BaSrBi [I4/mmm, #139] (species: Sr) was studied in r2SCAN+rVV10, where its energy to give off solid Sr equals 0.12 eV per Sr atom and its relative mass loss Δm/m0 for the first Sr removal step equals 6.7 %.